Simulation summary

crystal; case; method; remark; s contribution to the local spin moment in the PAW sphere [electrons]; p-orbital spin population in the atom's PAW sphere [electrons]
non-crystalline InGaZnO₄ formed by cooling at 3 kelvin per picosecond; "O atom (neighbours Zn at 1.99 Å (which has 5 O), Zn at 2.03 Å (5 O), Zn at 2.06 Å (4 O), In at 2.19 Å (4 O); 3.07 Å from the defect) at an O vacancy holding one H (charge 0; as H on metal; the missing O was bonded to 1 In, 1 Ga and 1 Zn; nearest metals Ga at 2.0 Å, In at 2.0 Å, Zn at 2.1 Å, Zn at 2.8 Å and Ga at 3.0 Å)"; HSE06 on r2SCAN geometries; "a learned potential made the glass; it may ionize in a larger cell; this form is never the stable one in HSE06"; 0.009; 0.046